DFT results

formula, system, method, remark, result
uncoated W₂N(001) in the tetragonal β-Mo₂N structure type, "ordered monolayer of the thiol C12H26S (R-SH → RS* + ½ H2, R = dodecyl), 3.64 molecules per nm², 2 per cell", rev-vdW-DF2, -, number of tail bonds in the gauche conformation 0 per cell; average number of bonds to the surface 3 per molecule; average distance from the adsorbate's S to the surface W atoms it is bonded to 2.72 angstrom
clean TiN(100) surface, "ordered monolayer of the alcohol C18H38O (R-OH → RO* + ½ H2, R = octadecyl), 3.74 molecules per nm², 1 per cell", rev-vdW-DF2, -, number of tail bonds in the gauche conformation 0 per cell; average number of bonds to the surface 1 per molecule; distance from the adsorbed molecule's O to the surface Ti it is bonded to 1.84 angstrom
clean Ag(111) single-crystal surface, "ordered monolayer of the amine C4H11N (R-NH2 → RNH2*, R = butyl), 5.56 molecules per nm², 2 per cell", rev-vdW-DF2, not every molecule is bonded to the surface, number of tail bonds in the gauche conformation 0 per cell; average number of bonds to the surface 0.5 per molecule; distance from the adsorbed molecule's N to the surface Ag it is bonded to 2.41 angstrom